Calculated properties

At the DFT-HSE06 level, V_O with 2 Al replacing 2 adjacent Hf near the a-HfO₂/a-SiO₂ interface (1.2 Å from interface 1 on the amorphous HfO₂ side) (remark: one site in one model) shows a total spin magnetic moment (q = -2) of 0.00 μ_B.

According to DFT-HSE06, N on O's site with added H near the interface of amorphous Al2O3 on β-Ga2O3(-201) (1.1 Å from interface 1 on the β-Ga₂O₃ side) (remark: one site in one model) has a total spin magnetic moment (q = 0) of 0.00 μ_B.

At the DFT-HSE06 level, H_i near the SiO₂/GaN(11̄00) interface (distance to interface 2 = 3.5 Å, in a-SiO₂, CN(O) = 1 at q = +1, CN(Si) = 1 at q = -1) (remark: one site in one model; its depth differs with its charge) shows a total spin magnetic moment (q = +1) of 0.00 μ_B, a closest-neighbor bond length of the H atom, to O, charge state +1 of 0.969 Å and an IAO charge on the hydrogen atom (q = +1) of 0.44 e.

At the DFT-HSE06 level, a Ga dangling bond (backed by two As and one O) with Ge in place of the Ga near the interface of Al2O3 on cation-terminated In0.5Ga0.5As(001) (in In₀.₅Ga₀.₅As, 0.3 Å from the lower cation-terminated In₀.₅Ga₀.₅As(001)/Al₂O₃ interface (no. 2)) (remark: one site in one model) shows a total spin magnetic moment (q = -1) of 1 μ_B, a closest-neighbor bond length of the Ge atom, to As, charge state -1 of 2.513 Å, an IAO charge on the germanium atom (q = -1) of 0.07 e and a maximum on-site spin moment from Hirshfeld partitioning, on Ge, charge state -1 of 0.51 μ_B.

According to r2SCAN+rVV10, free-standing graphene with a Stone-Wales defect and one Br atom (at the top of the permeation barrier) (remark: bonds of the sheet break open) has a total spin magnetic moment of 1 μ_B.

At the HSE06-D3(BJ) on r2SCAN+rVV10 geometries level, one Cl atom on free-standing graphene with a divacancy whose 4 rim atoms each carry one H (at the top of the permeation barrier) shows a total spin magnetic moment of 1 μ_B.

According to DFT-HSE06, interstitial O near the SiO₂/4H-SiC interfaces on both polar faces (SiO₂/4H-SiC interface 1 (Si face, (0001)), 7.2 Å into the 4H-SiC, bonded to 1 C and 2 Si for q = +2, to 4 Si for q = -2) (remark: one site in one model) has a total spin magnetic moment (q = +2) of 0.00 μ_B, a closest-neighbor bond length of the O atom, to C, charge state +2 of 1.318 Å and an IAO charge on the oxygen atom (q = +2) of -0.50 e.

At the DFT-HSE06 level, interstitial O near the interface of amorphous HfO2 on amorphous Al2O3 (0.9 Å into the amorphous HfO2 from interface 1, bonded to 1 Hf + 1 O at charge +2, bonded to 2 Al + 1 Hf at charge -2) (remark: one site in one model) shows a total spin magnetic moment (q = +2) of 2 μ_B, a length of the shortest bond formed by the O atom, with O, in the +2 charge state of 1.191 Å, an IAO charge on the oxygen atom (q = +2) of 0.03 e and a maximum on-site spin moment from Hirshfeld partitioning, on O, charge state +2 of 0.98 μ_B.